Compound, Symmetry, System, Functional, "RPBE E_ads(H₂, molecular) [eV]"
marcasite-type ruthenium diantimonide, #58, (101) face, RPBE, -0.40
Cr4AlB4, Immm, (001) surface, RPBE, -0.44
CoRhGe₂, #31, (101) face, RPBE, -0.07
Ni₃CuZn₄, #123, (201) face, RPBE, -0.08
Y₃Pd₃Ga₈, #71, (001) face, RPBE, -0.08